{"compound": "amorphous SiO2 with 4.1 OH per nm², carrying the product of O-H* + Mo(PhEt)2 → O-Mo(PhEt)(PhEt·H)*", "system": "reaction Mo(PhEt)(PhEt·H)* + H2 → MoH(PhEt)* + PhEt·H2, 1.45 nm² cell, gas at 10 Pa", "method": "transition-state theory on HSE06-D3(BJ)//r2SCAN+rVV10", "remark": "not checked against measurements; a lower path may exist; one patch of a glass that a learned potential made; the precursor's own reaction is doubtful; the slab has a lower form; with estimated vibrations", "log10 of the site-normalized net reaction rate in s⁻¹ at 150 °C, with competing channels neglected": -10.4, "log10 of the site-normalized net reaction rate in s⁻¹ at 250 °C, with competing channels neglected": -6.9, "log10 of the site-normalized net reaction rate in s⁻¹ at 350 °C, with competing channels neglected": -4.6, "log10 of the site-normalized net reaction rate in s⁻¹ at 450 °C, with competing channels neglected": -3.0}